We ran PET-OMAD-S (machine-learned potential) on Cu2ScHfSi2 (P2_1/m) (ε_biax = -2.4% in the (100) plane) and found that its strain energy is 13.75 meV per atom and its avg. in-plane stress (+ = tension) is -6.379 GPa. When Ga4InCu2 (C2/m) (ε_biax = -3% in the (100) plane) is calculated with r²SCAN (remark: doubtful), the strain energy is 11.88 meV per atom. We ran PET-MAD-S 1.6 (machine-learned potential) on Sc4ZrN5 (I4/m) (+0.5% biaxial strain in the (100) plane) and found that its strain energy is 0.823 meV per atom and its avg. in-plane stress (+ = tension) is 2.327 GPa. We ran PBEsol on ordered Mg0.5Hg0.5S (Cm) (ε_biax = +2% in the (001) plane) and found that its strain energy is 3.556 meV per atom and its avg. in-plane stress (+ = tension) is 1.206 GPa. We ran GFN1-xTB (tight binding) on CdPb3Se4 (P4/mmm) (-4.5% uniaxial strain parallel to [110]) and found that its strain energy is 39.47 meV per atom and its stress along the uniaxial loading direction (positive for tension) is -11.43 GPa. We ran SevenNet-l3i5 (machine-learned potential) on CuPdCo4 (P-6) (+1.6% uniaxial strain parallel to [11-20]) and found that its strain energy is 1.433 meV per atom and its stress along the uniaxial loading direction (positive for tension) is 2.442 GPa. When Zr27O49 (P3m1) (ε_biax = -0.8% in the (11-20) plane) is calculated with PBEsol, the strain energy is 1.607 meV per atom and the avg. in-plane stress (+ = tension) is -2.831 GPa. We ran PET-OMAD-S (machine-learned potential) on InBa2Te4 (P2_1/m) (ε_biax = +3% in the (001) plane) and found that its strain energy is 8.576 meV per atom and its avg. in-plane stress (+ = tension) is 1.242 GPa. We ran LDA on AlYO2S (P4mm) (ε_biax = -2.4% in the (001) plane) and found that its strain energy is 17.89 meV per atom and its avg. in-plane stress (+ = tension) is -8.757 GPa. When Hf2TiSiO8 (Cmm2) (-3% biaxial strain in the (001) plane) is calculated with SevenNet-0 (machine-learned potential), the strain energy is 22.15 meV per atom and the avg. in-plane stress (+ = tension) is -11.12 GPa. We ran r²SCAN on CoCa8 (Fm-3m) (under uniaxial strain of +1.5% in the [110] direction, other dimensions fixed) and found that its strain energy is 1.022 meV per atom and its stress along the uniaxial loading direction (positive for tension) is 0.531 GPa. When GaAlIn2Se6 (R3m) (-0.75% uniaxial strain parallel to [11-20]) is calculated with PET-MAD-S 1.6+D3(BJ) (machine-learned potential), the strain energy is 0.371 meV per atom and the stress along the uniaxial loading direction (positive for tension) is -0.625 GPa.